First-principles data

amorphous SiO$_2$ with a surface OH density of 4.1 nm⁻², reaction O-H* + SiH(NMe2)3 → O-Si(NMe2)3* + H2 (first ligand exchange), simulation box cross-sectional area: 1.45 nm2
functional: HSE06-D3(BJ)//r²SCAN+rVV10 with a ωB97M-V cluster correction
remark: not checked against measurements; includes a rearrangement after desorption; one patch of a glass that a learned potential made
desorption energy of the gaseous byproduct: -0.15 eV

clean monoclinic HfO$_2$(-111) surface, surface O atom (bonded to 2 Hf, and to Al of the adsorbate; level with the adsorbate-free surface's top heavy atom) beside intact adsorbed AlMe2Cl, adsorbate coverage of 0.76 per nm²
functional: HSE06 ΔSCF on r²SCAN+rVV10 geometries
remark: its lab check passed, but had no case like this
O 1s XPS peak position on a binding-energy scale zeroed at the adsorbate-free surface's vacuum level and calibrated with one measured line: 535.38 eV
O 1s binding energy shift relative to the substrate peak: -0.10 eV

*CH$_3$C(CH$_2$)O → *CH$_2$C(CH$_2$)O + *H over Ru(10-15)
functional: rev-vdW-DF2
remark: not checked against measurements
reaction energy for separately adsorbed reactants and products: -0.34 eV

a-InGaZnO$_4$ at a low density of 5.53 g/cm³, O atom (bonded to 1 In and 2 Ga; 3.18 Å from the defect) at an O vacancy (charge 0; the missing O was bonded to 2 In and 1 Ga; nearest metals In at 1.5 Å, Ga at 1.7 Å, In at 2.5 Å, Zn at 3.2 Å and In at 3.5 Å)
functional: r2SCAN
remark: not checked against measurements; a learned potential made the glass; with the core hole its sign may differ
initial-state O 1s binding energy relative to the average for oxygen in the defect-free film: -0.02 eV
O 1s binding energy shift without final-state effects, relative to the same atom in the absence of the defect: -0.11 eV

I-loss channel forming PI⁻ in DEA to gaseous PI$_2$
functional: PBE0-D3(BJ)//ωB97X-D3(BJ)
remark: not checked against measurements
0 K thermochemical limit for the reaction: 0.74 eV

hydrogenated amorphous silicon nitride (SiN:H) with 20% H (modelled as Si44N62H26), one Kr atom, at one cell's bottleneck, in a ring of 9 Si and 9 N atoms, centred 1.71 Å from the nearest atom of the undisturbed glass, closest contact Kr to H 2.30 Å, at the transition state
functional: r²SCAN+rVV10
remark: the glass is a bond-switching model
krypton partial charge from Bader analysis: 0.00 e
Δr$_{max}$ of the host atoms: 0.90 Å
strain energy stored in the glass: 0.92 eV

Ti2N (P42/mnm), H migration by the interstitial mechanism
functional: PBEsol on rescaled r²SCAN geometries
remark: not checked against measurements
diffusion barrier along [001] without ZPE correction: 0.07 eV
diffusion barrier along [001] with r2SCAN zero-point correction: 0.01 eV

bare NiSi(010), in the setting Pnma, whose b is the shortest axis, reaction BuSH → C4H9S* + H* (by C-H scission; BuSH = butanethiol), 1.13 nm² cell, gas at 10 Pa
functional: transition-state theory on optB88-vdW//r²SCAN+rVV10
remark: r2SCAN+rVV10 missed its lab check on sticking probabilities; assumes that the H is carried off; the slab has a lower form; with estimated vibrations
log10 of the net turnover frequency in s⁻¹ at 150 °C, neglecting competing reactions: -0.1
log10 of the net turnover frequency in s⁻¹ at 250 °C, neglecting competing reactions: 0.1
log10 of the net turnover frequency in s⁻¹ at 350 °C, neglecting competing reactions: 0.0
log10 of the net turnover frequency in s⁻¹ at 450 °C, neglecting competing reactions: -0.1

a (110) superlattice of rutile TiO2 and ZrO2, 2 and 1 cation planes in turn, stress-free, space group P-1, the ideal rutile cell's axes a ≤ b, single domain at 0 K and fixed strain
functional: PBEsol
remark: the same calculation in r2SCAN+rVV10 missed its lab check; the rutile cell can't hold a distortion that may lower it; undoped rutile TiO2 comes out much too soft
static relative permittivity ε$_r$ (lowest principal value): 26.0
second-largest principal static dielectric constant: 79.9
static dielectric constant κ along the highest-permittivity principal axis: 116

MoBr4 adsorbed on Mo(110) precovered with 5.3 I per nm², 1.12 nm² cell
functional: rev-vdW-DF2
remark: the layer rearranges into a higher form than its reference, and a lower one may exist
nearest-neighbour distance from adsorbate Mo to surface Mo: 2.73 Å
minimum adsorbate–surface Br–Mo distance: 2.58 Å
largest Mo-Br bond length inside the adsorbate: 2.64 Å

Cl-substituted Si(100)-(2×1):OH,H (3.4 Cl/nm² replacing OH, originally one OH and one H per dimer with every OH on the same side of the row), recoil ejection of Cl from the surface, T = 0 K, cell area A = 1.18 nm², outward recoil ⊥ surface, outermost Cl bound to 1 surface Si
functional: RPBE on r²SCAN geometries
remark: the same calculation in r2SCAN missed its lab check on differences between elements' cohesive energies
ΔE for removal of neutral Cl to infinity (all atoms frozen): 3.87 eV

additional H atom in a-MoN, in one cell, at the most stable site, with nearby atoms N 1.03, N 2.16, Mo 2.34 Å away
functional: r2SCAN
remark: a learned potential made the glass
H vibrational frequency (frozen host, lowest of three modes): 802 cm^-1
vibrational wavenumber of H in the frozen host (intermediate of three modes): 999 cm^-1
vibrational frequency ν$_{max}$ of H (highest of 3 modes, fixed host): 3180 cm^-1